Computed values

Within RPBE//r2SCAN+rVV10, the removal of one surface atom as SiBr2(g) on H-terminated Si(110) (one H per top Si atom) with 7.2 H per nm² replaced by Br (simulation cell with a 1.25 nm² cross-section parallel to the surface) (remark: not checked against measurements; a rebuilt layer, which a real surface needn't reach; an upper bound) is found to have an energy required for removal at the least strongly held site found, any ligands being taken from the surface of 2.70 eV.
The removal of one surface atom as GeBr(g) on initially bare Si0.5Ge0.5(100), with buckled dimers (p(2×2)), after adsorbing 6.5 Br per nm² (simulation cell with a 1.23 nm² cross-section parallel to the surface) was studied in rev-vdW-DF2//r2SCAN+rVV10 (remark: not checked against measurements; an upper bound; one random arrangement of the alloy), where its energy required for removal at the least strongly held site found, any ligands being taken from the surface equals 4.01 eV.